Compound  Symmetry  Theory  κL along the highest-κ direction at 300 K (r2SCAN, BTE) [W/m-K]
BaNaSbS₃  P2₁/c, monoclinic  DFT (r2SCAN)  1.16
LaSiTe₃  P2₁/c, monoclinic  DFT (r2SCAN)  0.99